First-principles data

Formula & Symmetry & Case & Method & Remark & Result \\
\hline
Rh8Pd & I4/mmm & - & DFT (r2SCAN) & - & E_f 0.04 eV atom⁻¹ \\
Hg2GeSe4 & I-4 & (103) surface & r²SCAN+rVV10 & - & specific surface energy 0.48 J/m² \\
monoclinic bismuth magnesium vanadium oxide (BiMgVO5) & P2_1/c, #14 & - & r²SCAN+U & - & net spin moment 0.00 μB/atom \\
Na3AsS4 & I-43m & - & r²SCAN+rVV10 & - & calculated band gap 1.87 eV \\
tetragonal calcium manganese fluoride (CaMn2F6) & P4_2/mnm, #136 & - & r²SCAN+U & - & calculated band gap 4.14 eV \\
monoclinic GeRb2S3 & C2/m, #12 & - & DFT (r2SCAN) & - & bulk modulus B0 18 GPa \\
orthorhombic dysprosium aluminum sulfide (Dy7AlS5) & Cmcm, #63 & - & DFT (r2SCAN) & 4f levels left out & calculated band gap 0.00 eV \\
orthorhombic intermetallic HfPdAl & Amm2, #38 & - & DFT (r2SCAN) & - & E_f -0.69 eV atom⁻¹ \\
Mn3Al2Ge3O12 & Ia-3d & - & the RPA on the spins' coupling (on r²SCAN+U's orbitals) & too small to rank the orders & energy of antiparallel relative to parallel spins in the random phase approximation -3 meV per magnetic atom \\
tetragonal sodium aluminum telluride (NaAlTe2) & I4/mcm, #140 & (110) surface & r²SCAN+rVV10 & - & specific surface energy 0.26 J/m² \\
monoclinic As2Te4Zr5 & C2/m, #12 & - & r²SCAN+rVV10 & the magnetic order is undecided & maximum on-site magnetic moment 0.17 μ_B; magnetic polarization J 0.02 T; magnitude of the spin polarization at the Fermi level 8 %; energetic preference for ferromagnetism over the lowest-lying alternative ordering 2 meV per magnetic atom \\
hexagonal intermetallic Fe3Ru & P-6m2, #187 & non-spin-polarized & DFT (r2SCAN) & - & E_f 0.59 eV atom⁻¹ \\
CsPaO3 & Pm-3m & - & hybrid DFT (HSE06) & - & calculated band gap 4.80 eV \\
hexagonal intermetallic Mg5Pd & P-62m, #189 & - & DFT (r2SCAN) & - & volumetric mass density 3.25 g cm⁻³; E_hull (compound itself excluded from the hull) 61 meV atom⁻¹; cohesive energy of the solid 2.34 eV atom⁻¹; DOS at EF 0.36 per eV per atom \\
tetragonal mercury cadmium zinc selenide (Hg2Cd2ZnSe5) & I-4m2, #119 & - & G0W0@r²SCAN & - & calculated Eg,dir − Eg (G0W0, no excitonic effects) 0.00 eV \\
LiSrGaN2 & C2/m & - & hybrid DFT (HSE06) & - & calculated smallest direct band-gap energy Eg,dir 3.17 eV \\